[DFT (r2SCAN)] Ta3CoB4 (Cmcm): calculated band gap = 0.00 eV
[DFT (r2SCAN)] Sc2TiMn3Si3(140) slab (Amm2, #38): surface energy = 1.76 J/m²
[r2SCAN+rVV10] CdMoTe2 (Cm): formation energy = -0.36 eV per atom
[DFT (r2SCAN)] Sc2In2N3 (P4/mmm): formation energy = -0.99 eV per atom
[DFT (r2SCAN)] Al2B (P-1): density = 2.76 g/cm³, cohesive energy = 4.43 eV/atom, states at Fermi level = 0.265 per eV per atom
[r2SCAN+U] SrFe4O7 (C2/c, #15): density = 3.94 g/cm³, energy above competing phases = 32 meV/atom
[r2SCAN+rVV10] GaSbTe (R-3m): bulk modulus = 23 GPa
[r2SCAN+U] Fe2AlO4 (C2/c, #15): shear modulus = 74 GPa, Young's modulus = 196 GPa
[DFT (r2SCAN)] CuMnO2 (C2/m, #12): formation energy = -1.52 eV per atom
[DFT (r2SCAN)] IrSbP (P2_1/c, #14): volume = 18.7 Å³ per atom
[PBEsol+DMFT at 600 K with a fixed double counting, paramagnetic] VPd2 (Immm, #71), double counting: fixed, kelvin: 600: paramagnet's gap by DMFT = 0.0 eV, mass enhancement by DMFT = 1.50, electronic heat capacity coefficient γ by DMFT, per formula unit = 9.2 mJ/(mol K²), paramagnet's largest lasting local moment along one axis by DMFT = 0.70 μB, largest instantaneous local moment along one axis by DMFT = 2.11 μB
[DFT (r2SCAN)] Cu2CdO4 (Fd-3m, #227): density = 6.40 g/cm³, energy above competing phases = 90 meV/atom, cohesive energy = 3.67 eV/atom